DFT results

Q: What does LAK on r2SCAN geometries give for a Ga atom (bonded to 5 O; 3.89 Å from the defect) at an O vacancy holding two H (charge 0; as two H on metals; the missing O was bonded to 1 In, 1 Ga and 2 Zn; nearest metals Zn at 1.9 Å, Zn at 2.0 Å, In at 2.2 Å, Ga at 2.3 Å and Ga at 3.6 Å) in amorphous phase of In-Ga-Zn-O with 1:4:1 cation stoichiometry (remark: such values missed their lab check; a learned potential made the glass; includes a lasting rearrangement of the glass)?
A: The ⁷¹Ga quadrupolar coupling constant C_Q is -15.8 MHz.